With PBEsol, we obtain for rhombohedral MgYCo₃Cu [R3m] a total magnetic moment per atom of 0.5 μ_B/atom.

Calculations on tetragonal Ca₂ZrPd₉ [P4/mmm] with r2SCAN+SOC yield a mean density of states in a window of roughly ±0.4 eV centred on E_F of 0.590 states/eV per atom.

Calculations on the (100) surface of CsLi2Sb [Pmmn] (14.3 Å film) with HSE06 yield a surface energy σ of 0.4 J/m².

Calculations on a neutral tellurium-on-selenium antisite defect (site 4 of 8) in a sheet of ordered MoSe₁.₆Te₀.₄ (supercell size: 30 atoms) with r2SCAN yield a thickness excluding van der Waals radii of 3.849 Å, a mean outward displacement of first-shell atoms from the defect site of 0.005 Å and a max. displacement of host atoms of 0.073 Å.